Compound  Symmetry  System  Functional  Remark  Result
α-cristobalite SiO2(101) with 4.9 single silanols per nm²  -  reaction O-Si(SiCl3)Cl2* + H → O-Si(SiCl3)Cl* + HCl (ligand's removal by a hydrogen atom; following O-H* + Si2Cl6 → O-Si(SiCl3)Cl2* + HCl; the grafted Si is bonded to one O of the surface; SiCl3 = trichlorosilyl), 1.63 nm² cell  r2SCAN+rVV10  not checked against measurements  transition-state energy relative to the adsorbed state 0.51 eV; ΔE‡ measured from the infinitely separated reactants 0.47 eV; backward barrier from the adsorbed products 0.60 eV; overall reaction barrier, maximum energy rise from any state to a subsequent state, including product desorption 0.51 eV
W adatom on a freestanding 2H-WSe2 monolayer  -  -  dielectric-dependent range-separated hybrid r2SCAN  the same atoms are lower as another defect; such values missed their lab check  (2+/+) thermodynamic transition level above the valence band edge -0.13 eV; (2+/+) thermodynamic transition level below the conduction band edge 2.71 eV; defect level ε(+2/+1) with respect to the vacuum level -5.90 eV; (+/0) thermodynamic transition level above the valence band edge 0.82 eV; (+/0) thermodynamic transition level below the conduction band edge 1.76 eV; defect level ε(+1/0) with respect to the vacuum level -4.95 eV
F_i in a-InGaZnO4 (quench rate 3 K/ps)  -  site of a twofold-coordinated fluoride anion at charge -1, F–Ga and F–In distances of 1.99 and 2.19 Å respectively, Fermi energy at the conduction band edge, with respect to ½F2  HSE06 (relaxed in HSE06)  a learned potential made the glass; not checked against measurements; one site in one model  formation energy at charge -1 -3.55 eV
Co solute at the Cu Σ5(310)[001] STGB (fcc)  -  replacing Cu, 2.47 solute atoms per nm²  r2SCAN + Landauer transport  this method missed its lab check on pure metals' clean boundaries; the functionals differ widely on the added resistance; what a magnetic solute adds depends strongly on the functional; may not be converged  RA_doped − RA_clean 0.006 fΩ m²; resistance-area product 0.159 fΩ m²; average probability of electron reflection 15.4 %; Landauer conductance divided by cross-sectional area 0.9681 ×10¹⁵ S/m²
the reactant complex of the gas-phase protolysis Ni(acac)2 + HCl → Ni(acac)Cl + Hacac  -  triplet; Hacac: acetylacetone (enol), acac: acetylacetonate  ωB97M-V//ωB97X-D3(BJ)  not checked against measurements; a ground state's spin is unsure  ΔH_298 with respect to the isolated reactants -32.5 kJ/mol
perovskite CaTiO3 with 2 Ca replaced by La and 2 Ti by Sc in a supercell of 8 formula units  -  one special quasirandom structure, stress-free, space group P1, pseudo-cubic axes ordered a ≤ b ≤ c  r2SCAN+rVV10  not checked against measurements  lattice parameter along the a axis 3.870 Å; b lattice parameter 3.873 Å; lattice parameter c 3.889 Å; volume per f.u. 58.28 Å³
wurtzite GaN with Zr replacing Ga at the 180° domain wall on (21-30)  -  IDB*-type boundary kinked every 2½ cells, advancing by displacement of its kinks, defect in the +1 charge state, 87 Å² of wall per defect  r2SCAN on r2SCAN+rVV10 geometries  not checked against measurements; uncorrected for its images' field, which can attract the wall  ΔE‡ of the domain-wall step through the defect, easier direction 0.771 eV; harder-direction activation barrier for a domain-wall step across the defect 0.776 eV; highest overall energy barrier for domain-wall motion past the defect in the easier direction 1.272 eV; overall energy barrier for the domain wall to pass the defect, harder direction 1.296 eV
beta-trisilicon tetranitride  P6_3/m, no. 176  phosphorus diffusing interstitially, path: the lowest for long-range travel along one line, charge -1  HSE06  not checked against measurements  migration energy 0.72 eV; ΔVm (> 0 if the migration barrier rises under compression) -1.8 Å³; biaxial strain sensitivity of the activation energy for migration, (001) plane, tension positive 51 meV/%; lower limit over orientations of the slope of hopping barrier versus tensile strain, uniaxial loading along [100] -61 meV/%; max. dE_m/dε over orientations (uniaxial stress ∥ [100], tensile ε > 0) 107 meV/%
reaction Al(N(CH3)2)(CH3)2* → Al(N(CH3)2)(CH3)* + CH3* on Mo(110)  -  -  rev-vdW-DF2  this method missed its lab check; no saddle, as the path falls straight to the products; the top lies below the separated reactants or products  barrier along the proposed path, relative to the adsorbed reactant -0.09 eV; top of the proposed energy profile, with the gas-phase reactant as the zero of energy -2.53 eV
amorphous 1:3:6 indium-gallium-zinc oxide  -  O atom (bonded to 1 Ga and 3 Zn; to 1 Ga and 2 Zn without the defect; 3.31 Å from the defect) at an O vacancy (charge 0; the missing O was bonded to 1 Ga and 3 Zn; nearest metals Zn at 1.5 Å, Zn at 1.6 Å, Zn at 1.9 Å, Ga at 2.6 Å and Zn at 3.1 Å)  r2SCAN  such values missed their lab check; a learned potential made the glass; includes a lasting rearrangement of the glass  C_Q(¹⁷O) 4.37 MHz; quadrupolar asymmetry parameter ηQ 0.50
Au self-diffusion along the Σ7 (321)[-111] symmetric tilt grain boundary in fcc Au  -  -  PBEsol  the same calculation in r2SCAN missed its lab check; may depend on the cell's width  Em(Au_i) along [1-45], self-interstitial 0.55 eV
clean Ru(0001) surface  -  reaction [C5H6O2]H* + Hf(NEtMe)4 → [C5H6O2]Hf(NEtMe)3* + HNEtMe (Hf(NEtMe)4 = tetrakis(ethylmethylamido)hafnium) at a full inhibitor layer of acetylacetone (enol) (bound by Hacac → C5H7O2* + ½ H2; 2.5 per nm²), less one molecule per cell,, lateral cell area 1.57 nm², under 10 Pa of gas  transition-state theory on r2SCAN+rVV10  not checked against measurements; with estimated vibrations  Arrhenius activation energy Ea with the adsorbed state as initial state, T = 250 °C 0.16 eV; log10 A (s⁻¹), reaction from the adsorbed state, 250 °C 9.7; log10 k_fwd (k_fwd in s⁻¹, adsorbed reactant) at 250 °C 8.2; log10(k_rev/s⁻¹) at 250 °C 4.6; log10 of the reaction probability per impingement at T = 250 °C -0.3
wurtzite AlN with Be on 4.17% of the cation sites and Hf on 4.17% of the cation sites  -  stress-free, one quasi-random Al44Be2Hf2N48 cell  PBEsol  not checked against measurements  cell parameter a 3.124 Å; lattice constant c 4.975 Å
amorphous InZnO_x (In/Zn = 1/3)  -  Zn atom (bonded to 4 O at 1.97 to 2.07 Å), pristine, quenched model 4  r2SCAN  such values missed their lab check; a learned potential made the glass  ⁶⁷Zn C_Q 13.1 MHz; quadrupolar asymmetry parameter ηQ 0.71
CaRh2Ge2  I4/mmm  -  HSE06  not checked against measurements  combined area of the spin-up and spin-down Fermi surfaces 16.4 Å⁻²; vF (Fermi-surface average) 8.65 ×10⁵ m/s; g(EF), electronic density of states per atom at the Fermi level 0.219 states/(eV atom)
clean W(110) surface  -  WCl5 adsorbed on a full inhibitor layer of acetic acid (bound by AcOH → C2H3O2* + ½ H2; 7.4 per nm²), in-plane cell area 1.48 nm²  transition-state theory on r2SCAN+rVV10  not checked against measurements; the adsorbed precursor is ionized, so this holds only at about one per cell; with estimated vibrations  Arrhenius E_des for intact molecular desorption at 400 °C 1.19 eV; log10 of the pre-exponential factor for molecular desorption in s⁻¹ at 400 °C 17.0; base-10 logarithm of the rate constant for desorption of the intact molecule in s⁻¹ at 250 °C 5.5; base-10 logarithm of the rate constant for desorption of the intact molecule in s⁻¹ at 400 °C 8.1; base-10 logarithm of the rate constant for desorption of the intact molecule in s⁻¹ at 550 °C 9.7